Computed values

Q: What does optB88-vdW//rev-vdW-DF2 give for cyclo[CH(O)CHCHCHCHCH]* on Ir(111) (remark: the same calculation in rev-vdW-DF2 missed its lab check)?
A: The formation energy relative to H2O(g), CH4(g) and H2(g) is 5.11 eV.

Q: What does transition-state theory on optB88-vdW//r²SCAN+rVV10 (no better than guessing on published processes) give for the initial uptake of tricarbonyl(trimethylenemethane)ruthenium after the inhibitor trimethoxy(propyl)silane (100 Pa; a full layer wherever it stays) on bare Ru(0001) versus methylated amorphous SiO2 (a model of SiOCH), with 2.8 Si-CH3 and 1.4 OH per nm² (precursor at 10 Pa) (remark: r2SCAN+rVV10 missed its lab check on sticking probabilities; first steps on ideal surfaces, not a film's selectivity; one patch of a glass that a learned potential made; the slab may have a lower form; this approach missed its lab check on selectivity; uptake on Ru(0001) may be too high; uptake on SiOCH may be too low)?
A: The lg of the substrate-to-substrate uptake rate ratio, Ru(0001) divided by SiOCH, T = 150 °C is 0.3.

Q: What does HSE06 on r²SCAN+rVV10 geometries give for Al-substituted m-phase Hf0.5Zr0.5O2 (P21/c) with an Al cation fraction of 6.25% and a compensating O-vacancy fraction of 1.56% (epitaxially strained to the (111) plane of the polar phase at +3% biaxial strain, in its own lowest-energy orientation, single Hf15Zr15Al2O63 SQS) (remark: not checked against measurements)?
A: The calculated energy gap (counting any defect levels) is 5.50 eV.

Q: What does r²SCAN+rVV10 give for a B atom (bonded to 3 Br, and to 3 Cu of the surface) of intact adsorbed BBr3 on bare Cu(111) (coverage 1.14 per nm²) (remark: at best metastable, as a reacted form is lower)?
A: The min. B-Br bond distance is 2.07 angstrom, the maximum B–Br bond length is 2.08 angstrom, the shortest adsorbate–surface B–Cu distance is 2.24 angstrom, the longest B–Cu bond length to the surface is 2.26 angstrom and the height z (z = 0 at the top heavy atom of the adsorbate-free surface) is 1.8 angstrom.

Task: estimate the ωB97M-V//ωB97X-D3(BJ) result for gaseous Si(SiH3)F3 (name: trifluoro(silyl)silane).
Answer: Si(3p) character of the hole left by vertical ionisation 48 %, F(2p) character of the hole left by vertical ionisation 23 %, H(1s) character of the hole left by vertical ionisation 12 %, Si(3s) character of the hole left by vertical ionisation 10 %, fraction of the vertically ionized orbital outside the occupied free-atom shells 7 % and hole-orbital RMS radius (vertical ionisation) 1.8 angstrom

Task: estimate the r2SCAN meta-GGA result for the Sc-for-Al substitution at the Σ11 (113) symmetric [1-10] tilt GB in Al3Sc (L1_2) (1.11 nm² per antisite atom) (remark: not checked against measurements).
Answer: segregation energy at the most stable site, relative to a substitutional site in bulk Al3Sc (negative = favorable segregation) -0.60 eV

Task: estimate the HSE06 on r²SCAN geometries result for a single interstitial Al atom in a-SiBCN:H with 8% H (averaged over the lowest-energy site in each cell) (remark: not checked against measurements; the glass is a bond-switching model; the guest binds to a flaw of the glass in some cells; a charge between them is left out, as it didn't stay on the guest).
Answer: trap level E_t − E_v (3+/+) 0.48 eV

Task: estimate the ωB97M-V/C-PCM//B3LYP-D4 result for the aqueous cleavage of the Ge-O bond of Ge(OH)2F-OSiH3 (a cluster model of SiGe's oxide) by HF with H3O⁺ (3 further explicit waters, etchant at 1 mol/L, its parts already together, associative path) (remark: this method missed its lab check; the change with temperature is unreliable).
Answer: log10 of the per-bond transition state theory rate in s⁻¹ at 80 °C with 1 M preformed etchant complex 4.7